Gd5Si4 (space group Pnma); r²SCAN; computed whole band gap of the insulating spin: 0.67 eV
tetragonal YC2O6 (space group I-42d, #122); r²SCAN; computed whole band gap of the insulating spin: 6.23 eV
monoclinic RhYCa2O6 (space group P21/c, #14); r²SCAN; computed whole band gap of the insulating spin: 2.80 eV
monoclinic Mn2K3O8 (space group C2/m, #12); r2SCAN+U; computed whole band gap of the insulating spin: 2.55 eV
monoclinic Cr2TlCl6 (space group P21/m, #11); r2SCAN+U+rVV10; computed whole band gap of the insulating spin: 4.14 eV
cubic Fe2Yb2O7 (space group Fd-3m, #227); r2SCAN+U; computed whole band gap of the insulating spin: 2.07 eV
trigonal OsLu2Ba3O9 (space group P-3m1, #164); r²SCAN; computed whole band gap of the insulating spin: 1.42 eV
triclinic Cu2TiV3P6O24 (space group P1, #1); r2SCAN+U; computed whole band gap of the insulating spin: 2.27 eV
cubic VNb3Ba4O12 (space group Im-3m, #229); r2SCAN+U; computed whole band gap of the insulating spin: 0.96 eV
monoclinic PaCr2Li3Se6 (space group C2/m, #12); r²SCAN; computed whole band gap of the insulating spin: 2.49 eV
double perovskite IrFeSr2O6 (space group C2/m, #12); r2SCAN+U; computed whole band gap of the insulating spin: 2.86 eV
orthorhombic PdCuCs2O4 (space group Amm2, #38); r2SCAN+U; computed whole band gap of the insulating spin: 1.13 eV